DFT results

TiN(001) deposited on AlPO4(10−12)
functional: r2SCAN+rVV10
remark: this method failed a lab check: a work of adhesion's change between two substrates
work of separation W_sep: 0.54 J/m2
effective work of adhesion min(W_sep, 2γ_metal): 0.54 J/m2
equilibrium contact angle: 134 degrees

WSi2(101) contact on BiS2(10-1)
functional: r2SCAN+rVV10 with HSE06 band edges
remark: this method failed a lab check: a barrier's change between two metals on one substrate
n-type Schottky barrier height: 0.54 eV

PbS3Zr in Pnma, no. 62
functional: HSE06 + SOC
equilibrium electron-hole pair density of the undoped crystal at 900 K: 1e+15 cm^-3

Dy(HCO2)3 in R3m
functional: r2SCAN meta-GGA
√⟨u²⟩ per Cartesian component for Dy at 298 K: 0.071 Å
√⟨u²⟩ per Cartesian component for H at 298 K: 0.195 Å
√⟨u²⟩ per Cartesian component for C at 298 K: 0.099 Å
√⟨u²⟩ per Cartesian component for O at 298 K: 0.105 Å

botallackite (copper oxychloride), at 300 K
functional: r2SCAN+rVV10
percentage of the inverse lifetime of heat-carrying phonons due to four-phonon collisions: 9
coherences' conductivity κ_C as a percentage of total lattice thermal conductivity: 5

Au6Ca2Ga in P-3m1, no. 164
functional: r2SCAN meta-GGA
size of the Au NMR quadrupolar coupling C_Q: 151 MHz
highest NQR transition frequency for Au: 78.1 MHz

IrS4U in P2/m, no. 10
functional: r2SCAN+rVV10
calculated energy band gap of an isolated layer: 0.76 eV
calculated smallest direct gap of the isolated layer: 0.76 eV
calculated monolayer bandgap with SOC: 0.55 eV

1L-MgAl2Se4/1L-HgI2
functional: r2SCAN+rVV10
interface dipole barrier: -0.046 eV

LaNiPtSn2 in P21/m, no. 11
functional: r2SCAN meta-GGA
V_zz at the Pt nucleus: 2.91 ×10²¹ V/m²
EFG asymmetry (Pt): 0.02

HgI3K3 in R-3, no. 148
functional: r2SCAN+rVV10
V_zz at the Hg nucleus: 2.10 ×10²¹ V/m²
EFG asymmetry (Hg): 0.00

HfZr2Au in P4/mmm, 197Au Mössbauer spectrum
functional: r2SCAN meta-GGA
Au Mössbauer ΔE_Q: -1.88 mm/s
V_zz at the Au nucleus: -17.8 ×10²¹ V/m²
EFG asymmetry (Au): 0.00

IrPtTi6 in Pm-3, no. 200, 193Ir Mössbauer spectrum
functional: r2SCAN meta-GGA
Ir Mössbauer ΔE_Q: 0.08 mm/s
V_zz at the Ir nucleus: 0.43 ×10²¹ V/m²
EFG asymmetry (Ir): 0.95

Nb2O9Sr4 in P63/m, no. 176, Ti incorporated on the Nb sublattice (Ti_{Nb}), in the growth that favours it most
functional: r2SCAN with HSE06 band edges
remark: further charges may be stable
ΔH_f (E_F = E_VBM + E_g/2): 0.41 eV

P63/mmc Co(0001) on F-43m BP(111)B
functional: r2SCAN+rVV10
minimum distance across the interface d_min: 1.96 Å
potential step due to the interface dipole: 0.59 eV

MgCdSe2 in P3m1, interstitial Cd, in the growth that favours it most
functional: r2SCAN+rVV10 with HSE06 band edges
remark: further charges may be stable
ΔE_f(q = +2) with the Fermi energy at the VBM: -1.36 eV
ΔE_f(q = +1) with the Fermi energy at the VBM: 0.44 eV
ΔE_f(q = 0) with the Fermi energy at the VBM: 2.30 eV

HfIrAuZn in I-4m2, 193Ir Mössbauer spectrum
functional: r2SCAN meta-GGA
Ir Mössbauer ΔE_Q: -2.62 mm/s
V_zz at the Ir nucleus: -17.0 ×10²¹ V/m²
EFG asymmetry (Ir): 0.00